Simulation summary

We ran r²SCAN+rVV10 on MeNH2 adsorbed on fluorinated monoclinic HfO2(-111), with 18.3 F per nm² (non-dissociative adsorption, θ = 0.76 nm⁻²) (remark: the surface is metastable, as it has a lower form; a bond of the surface opens) and found that its length of the shortest adsorbate-to-surface N-Hf bond is 2.36 angstrom, its shortest donor-H-to-acceptor distance in N-H···F hydrogen bonds from the adsorbate is 1.99 angstrom, its maximum adsorption-induced C–N bond length change is 0.021 angstrom, its maximum adsorption-induced C–H bond length change is -0.010 angstrom and its maximum adsorption-induced N–H bond length change is 0.008 angstrom.